First-principles data

Al1 Ga1 Sc6 Si4 [#12] (-1.6% (001) biaxial strain) was studied in vdW-DF2, where its volume equals 19.1 Å³/atom.

CaLaAgS3 [P21/m] was studied in r2SCAN, where its mean distance from the S site to its first shell of neighbours equals 2.807 Å.

Ca1 La2 O6 Sn1 [#146] was studied in HLE16, where its mean electronic relative permittivity equals 4.485, its long-wavelength refractive index (mean over directions) equals 2.118 and its birefringence (extraordinary less ordinary index) equals -0.118.

Within LDA, ScFe2In [Fm-3m] (remark: doubtful) is found to have a longitudinal speed of sound in a polycrystal of 5.508 km/s, a transverse speed of sound in a polycrystal of 2.829 km/s and an elastic Debye temperature of 390.6 K.

Al2 Ga3 P6 Tl1 [#156] was studied in GFN1-xTB (tight binding), where its elastic constant C44 equals 26.68 GPa, its Poisson's ratio (Hill average) equals 0.283, its longitudinal speed of sound in a polycrystal equals 5.218 km/s, its transverse speed of sound in a polycrystal equals 2.869 km/s and its elastic Debye temperature equals 332.6 K.

Within PBEsol, NaO3 [P21] is found to have a formation energy of -0.56 eV/atom.

Au1 H1 Se1 [#2] was studied in rVV10, where its volume equals 21.4 Å³/atom.

As6 Ga5 In3 P2 [#160] (-0.8% (0001) biaxial strain) was studied in CAM-B3LYP, where its volume equals 23.9 Å³/atom.